First-principles data

We ran SevenNet-0 (machine-learned potential) on AuCuMg6Zn4 (Imm2, No. 44) (remark: doubtful: the cell and its end members may not have kept one structure) and found that its energy of mixing from AuMg3Zn2 and CuMg3Zn2 in the Amm2 structure is 5.151 meV/atom.